First-principles data

ZrS2 (P63mc) (-4.5% biaxial strain in the (0001) plane) was studied in BEEF-vdW, where its atomic volume equals 23.2 Å³ per atom. Mg₃HgSe₄ (P-43m, No. 215) ((111) plane strained biaxially by +1.6%) was studied in r2SCAN meta-GGA, where its strain energy per atom equals 3.719 meV atom⁻¹ and its average in-plane normal stress (+ tensile, − compressive) equals 1.384 GPa.